First-principles data

Within HSE06 on r²SCAN geometries, an O atom (neighbours Zn at 1.98 Å (which has 4 O), Zn at 2.02 Å (4 O), In at 2.17 Å (5 O), In at 2.18 Å (6 O); 2.42 Å from the defect) at interstitial H (charge 0; as H on metal; nearest metals Zn at 1.8 Å, Zn at 1.8 Å, Zn at 3.4 Å, Zn at 3.4 Å and Ga at 3.5 Å) in InGaZnO4 in a low-density amorphous state at 5.53 g/cm³ (remark: a learned potential made the glass; this form is never the stable one in HSE06) is found to have an isotropic ¹⁷O hyperfine constant a_iso of -37.7 MHz, a smallest-magnitude principal value of the ¹⁷O hyperfine tensor of -23.9 MHz, a principal ¹⁷O hyperfine coupling constant of intermediate magnitude of -24.1 MHz and a principal ¹⁷O HFCC (largest in magnitude) of -65.2 MHz.

Within r2SCAN, an O atom (bonded to 1 In and 3 Zn; 3.78 Å from the defect) at an O vacancy (charge +2; the missing O was bonded to 2 In and 2 Zn; nearest metals Zn at 2.3 Å, In at 2.4 Å, Zn at 2.5 Å, In at 2.6 Å and Zn at 3.0 Å) in amorphous In-Ga-Zn-O (In:Ga:Zn = 5:1:6) (remark: such values missed their lab check; a learned potential made the glass) is found to have a ¹⁷O C_Q of -1.54 MHz and a quadrupole asymmetry parameter η of 0.27.

The reaction [C4H12NSi]* + Ru(chd)(CO)3 → [C4H12NSi]Ru(chd)(CO)2* + CO (Ru(chd)(CO)3 = tricarbonyl(1,3-cyclohexadiene)ruthenium) at a full inhibitor layer of bis(dimethylamino)dimethylsilane (bound by SiMe2(NMe2)2 + H* → SiC4H12N* + C2H7N; 2.1 per nm²) on a-SiO2 (4.1 OH/nm²) (1.45 nm² periodic slab model) was studied in rev-vdW-DF2//r²SCAN+rVV10 (remark: not checked against measurements; one patch of a glass that a learned potential made; the separated products may be too high; the slab has a lower form), where its reaction energy between isolated reactants and isolated products equals 0.78 eV.

Within PBE0-D3(BJ)//ωB97X-D3(BJ), Cl atom elimination from OsO2Cl2 upon gas-phase electron capture to leave the OsO2Cl⁻ anion (remark: not checked against measurements) is found to have a 0 K thermochemical threshold energy of -0.16 eV.

Within HSE06 ΔSCF on r²SCAN+rVV10 geometries, a Mo atom (in ClMoO2; bonded to 2 O and Cl, and to Si of the surface) of the adsorbed product of the step Si-H* + MoO2Cl2 → Si-MoO2Cl* + HCl on dimerized (100) surface of Si0.5Ge0.5 with (2×1) periodicity and one hydrogen atom adsorbed on each dimer atom (coverage 0.82 × 10¹⁴ cm⁻²) (remark: not checked against measurements; one random arrangement of the alloy; the product may have lower forms; less sure, as electrons probably drifted into a level that the hole pulls down; less sure for a transition metal in a compound) is found to have an EB(Mo 3d5/2) − EB(Mo 3d5/2, Mo bonded to 2 O and 2 Cl in MoO2Cl2 gas) of -4.45 eV.

A Zn atom (bonded to 5 O; 3.15 Å from the defect) at an O vacancy (charge +2; the missing O was bonded to 3 In and 1 Zn; nearest metals In at 2.1 Å, In at 2.4 Å, Zn at 2.5 Å, In at 2.8 Å and Zn at 3.1 Å) in amorphous In-Ga-Zn oxide (In:Ga:Zn = 2:1:1) was studied in r2SCAN (remark: not checked against measurements; a learned potential made the glass; includes a lasting rearrangement of the glass; without the cell's charged background, about 0.2 eV higher per unit of positive charge; with the core hole its sign may differ), where its initial-state Zn 1s core-level shift (CLS) from the mean Zn binding energy in the defect-free film equals -0.03 eV and its initial-state zinc 1s core-electron binding energy minus that of the same atom without the defect equals -0.05 eV.

Si-O bond breaking (silylated oxide or low-k film cluster: SiF3-OSi(CH3)3, etching species: HF2⁻, solvent: water) (3 added explicit waters, c(etchant) = 1 mol/L, along the associative path) was studied in ωB97M-V/C-PCM//B3LYP-D4 (remark: this method missed its lab check; no saddle was found, so a constrained structure stands in for it), where its free energy of the Si–F bond-forming transition state TS1 relative to the isolated reactants at 25 °C equals 41.9 kJ mol⁻¹.

Within r²SCAN (VASP), substitutional As solute on the Si site at a coherent (111) twin boundary in cubic elemental silicon (Si) (Fd-3m) (+1 charge state, referenced to the corresponding site in the bulk) (remark: not checked against measurements) is found to have a relative energy of the site with local hexagonal stacking at a distance of 1.2 Å from the middle of the fault of -0.018 eV, a segregation energy in a cubic-stacked layer 2.0 Å from the fault centre of 0.012 eV, a segregation energy in a cubic-stacked layer 4.3 Å from the fault centre of 0.007 eV, a segregation energy in a cubic-stacked layer 5.1 Å from the fault centre of -0.003 eV and a segregation energy in a cubic-stacked layer 7.5 Å from the fault centre of 0.001 eV.

Within r2SCAN, P21/c ZrO2 with 6.25% of the cations replaced by La, charge-balanced by O vacancies at 1.56% site concentration (in-plane lattice fixed to the polar phase's (111) plane at +1% biaxial strain, most stable orientation of this phase, one Zr30La2O63 special quasirandom structure) (remark: not checked against measurements) is found to have a calculated bandgap (counting any defect levels) of 4.0 eV.

Ti(NH)F(ad) → Ti(HF)N(ad) on TiN(100) (N/Ti-terminated) was studied in harmonic transition-state theory on optB88-vdW//rev-vdW-DF2 (remark: the same calculation in rev-vdW-DF2 missed its lab check on barriers; probably too high; no saddle, and the path may rise further; a reactant or product has no intact minimum), where its log10 of the rate constant of the forward reaction in s⁻¹ at 200 °C equals -15.9, its log10 of the rate constant of the forward reaction in s⁻¹ at 300 °C equals -10.6 and its log10 of the rate constant of the forward reaction in s⁻¹ at 400 °C equals -6.9.

Within vdW-DF2, trimethylchlorosilane (TMCS) adsorbed on clean Ru(0001) (non-dissociative adsorption, θ = 0.99 nm⁻²) (remark: the same calculation in r2SCAN+rVV10 missed its lab check; at best metastable, as a reacted form is lower in r2SCAN+rVV10) is found to have an adsorption energy, defined as E(adsorbate/surface) − E(surface) − E(free adsorbate) of -0.49 eV.

Within RPBE on rescaled r²SCAN geometries, a freestanding (100) thin film (t = 0.77 nm) of cubic iridium (Ir) (Fm-3m) (4 atomic planes, ordered array of 6.7 O adatoms per nm² on the upper surface) (remark: not checked against measurements) is found to have a [E(slab + n O) − E(slab) − (n/2) E(O2)]/n without ZPE of -1.74 eV.

an isolated N⁰–As⁰ atom pair (zero of energy at infinitely separated atoms, lowest electronic state obtained) was studied in scalar-relativistic LDA (remark: not checked against measurements), where its interatomic potential at 0.4 Å equals 915.3 eV, its interatomic potential at 0.45 Å equals 650.3 eV, its interatomic potential at 0.5 Å equals 473.1 eV, its interatomic potential at 0.6 Å equals 265.8 eV, its interatomic potential at 0.7 Å equals 159.1 eV and its interatomic potential at 0.8 Å equals 96.32 eV.

Within r2SCAN, a Zn atom (neighbours O at 1.93, 1.97 and 2.00 Å; H at 1.67 Å; nearest metal Zn at 2.80 Å; 1.67 Å from the defect) at interstitial H (charge -1; as H on metal; nearest metals Zn at 1.7 Å, In at 1.9 Å, Zn at 2.8 Å, Zn at 2.9 Å and Zn at 3.2 Å) in amorphous In-Ga-Zn-O (In:Ga:Zn = 1:3:6) (remark: such values missed their lab check; a learned potential made the glass; usually not the lowest form at this charge; the sign means little, as η is near 1) is found to have a ⁶⁷Zn C_Q of 12.5 MHz and a quadrupole asymmetry parameter η of 1.

Within PBE0-D3(BJ)/SMD//B3LYP-D4 with 12 explicit outer waters, the aqueous-phase complex formation step [VOCl(H2O)4]⁺ + Cl⁻ ⇄ [VOCl2(H2O)3] + H2O (remark: the same calculation in ωB97M-V/SMD missed its lab check; the method's mean absolute error on like measurements is 2.2 log units) is found to have a log10 of the complex formation constant at 25 °C of -2.4.

Within scalar-relativistic r²SCAN, an isolated H⁰–Cl⁰ atom pair (zero of energy at infinitely separated atoms, lowest electronic state obtained) (remark: not checked against measurements) is found to have an interatomic potential at 0.25 Å of 285.5 eV, an interatomic potential at 0.3 Å of 202.4 eV, an interatomic potential at 0.35 Å of 148.0 eV, an interatomic potential at 0.4 Å of 109.4 eV, an interatomic potential at 0.45 Å of 80.95 eV and an interatomic potential at 0.5 Å of 59.57 eV.

Within HSE06, a substitutional O dopant (O_C) in diamond (carbon) (charge -1, spin 1/2, about Cs symmetry, nucleus: C with 4 C at 1.53 to 1.55 Å, 2.34 Å from the atom with the most spin) is found to have a principal ¹³C hyperfine coupling constant of smallest magnitude of 18.5 MHz, a ¹³C hyperfine tensor eigenvalue with the second-largest absolute value of 18.9 MHz, an A(¹³C) principal value (largest in magnitude) of 26.0 MHz and a part of the ¹³C hyperfine constant a_iso due to core-electron spin polarization of -1.72 MHz.

Within scalar-relativistic MP2, an isolated Kr⁰–Tc⁰ atom pair (lowest state found, head-on (180° c.m. scattering), c.m. energies) (remark: not checked against measurements; less sure, as one determinant describes the pair poorly) is found to have a r_min at 3 eV of 2.065 Å.

Within r2SCAN, a Zn atom (bonded to 4 O; 3.07 Å from the defect) at interstitial H (charge -1; as H on metal; nearest metals Zn at 1.6 Å, In at 1.9 Å, In at 2.9 Å, Zn at 3.1 Å and In at 3.5 Å) in amorphous indium zinc oxide with an atomic In:Zn ratio of 5:1 (remark: such values missed their lab check; a learned potential made the glass; usually not the lowest form at this charge) is found to have a ⁶⁷Zn C_Q of 18.2 MHz and a quadrupole asymmetry parameter η of 0.47.

The reaction [C6H6N]* + MoCl5 → Cl* + [C6H6N]MoCl4* at a full inhibitor layer of aniline (bound by aniline + OH* → C6H6N* + H2O; 2.3 per nm²) on hydroxylated monoclinic ZrO2(-111) with 4.5 bridging OH nm⁻² (1.33 nm² periodic slab model) was studied in rev-vdW-DF2//r²SCAN+rVV10 (remark: not checked against measurements; from a constrained structure, not a true saddle), where its transition-state level, with the zero of energy at the separated reactants equals -0.97 eV and its Ea from the adsorbed state equals 0.53 eV.

Si3Ge in the P-4m2 structure with 1.04% substitution of Si by Ga (3.8×10²⁰ cm⁻³) (ordered alloy, periodic array of neutral dopants, site beside 2 Si and 2 Ge, at the undoped r2SCAN lattice, site symmetry mm2, no spin-orbit coupling) was studied in LAK on r²SCAN geometries (remark: the same calculation in HSE06 missed its lab check; another form is close in energy, and other methods may prefer it), where its calculated bandgap shift upon doping, measured between the host-like band edges equals -0.056 eV.

1/3[2-1-10](0001) slip in hexagonal germanium (Ge) (P63/mmc) (shuffle-set slip) was studied in r2SCAN (remark: not checked against measurements), where its unstable stacking fault energy γ_usf with relaxation only normal to the slip plane equals 1497 mJ/m², its fraction of the full slip at which the generalized stacking fault energy peaks, relaxed only along the normal equals 0.5 and its τ_max (relaxed only along the normal) equals 13.16 GPa.

Within r²SCAN ΔSCF, W replacing In neighboring an In vacancy defect (W_In–Vac_In) in cubic indium sesquioxide (charge 0, on the In site with 6 O at 2.18 Å and the In site with 6 O at 2.13 to 2.23 Å, atom: In with 6 O at 2.09 to 2.45 Å, 3.4 Å from the defect) (remark: such values missed their lab check, which had only other elements) is found to have an In 3d core-level shift relative to the same site in the perfect crystal of 0.34 eV, a ΔEB(In 3d) relative to the perfect-crystal In site average of 0.36 eV, an initial-state component of the indium 3d XPS chemical shift, referenced to the same crystallographic site in the defect-free host of 0.36 eV and a final-state contribution to the In 3d core-level shift relative to the same site in the perfect crystal of -0.02 eV.

Within ωB97M-V/SMD//B3LYP-D4, Si(OH)2F-OSi(OH)3 (SiO2 cluster model) + H3PO4 + H3O⁺ at TS1 of aqueous Si-O bond cleavage (3 further explicit waters, etchant at 1 mol/L, its parts already together, associative path; at this point: Si-O forms) is found to have a Wiberg bond index of the Si–O bond to the leaving group of 0.73, an IAO charge on the central Si atom of 1.98 e, an IAO charge q(O) of the leaving atom of -1.01 e and a WBI of the forming Si–O bond of 0.22.